Computed values

Calculations on the aqueous conversion of [Sc(H2PO4)(H2O)5]²⁺ (octahedral, singlet, ligand bound by 1 phosphoryl O, protonated at phosphoryl O ×2) to [Sc(H2PO4)(H2O)6]²⁺ (capped trigonal prismatic, singlet, ligand bound by 1 phosphoryl O, protonated at phosphoryl O ×2) (balanced by liquid water; ligand, in any protonation state: phosphate) with ωB97M-V/SMD//B3LYP-D4 with no outer waters (remark: not checked against measurements) yield a standard Gibbs energy change at 25 °C of 9.0 kJ/mol.